Calculated properties

* a-InGaZnO₄ obtained at a quenching rate of 3 K ps⁻¹, O atom (neighbours Ga at 1.87 Å (which has 5 O), Zn at 1.95 Å (4 O), In at 2.18 Å (6 O); 3.51 Å from the defect) at an O vacancy holding one H (charge -1; as H on metal; the missing O was bonded to 1 In, 1 Ga and 1 Zn; nearest metals In at 1.7 Å, Ga at 1.8 Å, Zn at 2.1 Å, Zn at 2.8 Å and Ga at 3.1 Å): LAK on r2SCAN geometries (remark: such values missed their lab check; a learned potential made the glass; metals trap two of the electrons, and in HSE06 such forms are almost never as stable as charge +1) ¹⁷O quadrupole coupling constant (C_Q) 2.87 MHz, EFG asymmetry parameter η 0.34